Computed values

r2SCAN predicts that Sr substituting for Ca in CaCoF5 [C2/c] (1 in 4) (remark: not the ground state) has a lattice constant a of 9.048 Å, a lattice constant b of 6.525 Å, a lattice constant c of 7.638 Å, a mean distance from the doped site to its 7 nearest neighbours of 2.439 Å and a change in volume per atom of 2.659 %.
MACE-MPA-0 (machine-learned potential) predicts that LaCo2SiN [Cmcm] has a bulk modulus of 131 GPa.
HSE06 gives lead on the gallium site (next to 2 N) in Ga3NAs2 [C2221] (on 1 of 12 sublattice sites) a substitution energy of 2.34 eV.
r2SCAN predicts that a neutral B vacancy (next to 3 N) in B5N4P [Imm2] (70-atom cell) has a largest shift of a host atom of 0.261 Å.
LDA gives a neutral gold antisite on the indium site (site 1 of 2) in Zr4AuIn3 [P4/mmm] (32-site supercell) a density of states within about 0.4 eV of the Fermi level of 0.753 states/eV per atom.
HSE06 gives MgZr3Sc3Sn [Pm] a volume of 22.9 Å³/atom.
r2SCAN gives Co3Si [I4/mcm] a density of states within about 0.2 eV of the Fermi level of 0.967 states/eV per atom, a spin polarisation near the Fermi level of -72.08 % and a largest spin moment on one atom of 1.315 μB.
rev-vdW-DF2 predicts that Nb3Mo5CN7 [Pm] has a density of states within about 0.4 eV of the Fermi level of 0.307 states/eV per atom.
HSE06 gives NaLi2Ba3SbBi2 [Amm2] a mean electron mass of 0.26 m_e.
EV93 predicts that scheelite-type YVO4 [I41/a] has a calculated widest gap near the Fermi level of 3.061 eV and a calculated gap between filled and empty levels of 3.061 eV. When YVO4 (I41/amd) is measured, the optical gap is 4.0 eV (approximate absorption edge).
HSE03 gives a (110) slab of ordered BeSe0.5Te0.5 [I-42d] (7.6 Å thick film) a calculated band gap of 2.75 eV.
PBEsol gives Ba3Mg4Zn2Sb6 [P31m] an energy of formation of -0.67 eV/atom.
rVV10 gives a sheet of BaSe2O5 [C2/c] (1 layer) an energy of formation of -1.49 eV/atom.
LDA gives a neutral rubidium vacancy defect in Rb2NiF5 [P4/mmm] (32-site supercell) a calculated gap between filled and empty levels of 0.000 eV.
PBEsol+SOC gives MnCu3In4 [I4/mmm] a net moment of 0.33 μB/atom.
r2SCAN+SOC gives the (001) surface of PdTeI [P42/mmc] (8.4 Å film) a work function of 4.75 eV.